First-principles data

## Ti2O (dititanium oxide) (P-3m1)
r²SCAN results
formation energy: -2.0 eV/atom

## ZrTaNi2Si2 (P-62m)
r²SCAN results
formation energy: -0.7 eV/atom

## ScZrTaB6 (R3m)
r²SCAN results
formation energy: -1.0 eV/atom

## Be3B8 (P-43m), ISPIN = 1
GGA-PBE results
formation energy: 0.0 eV/atom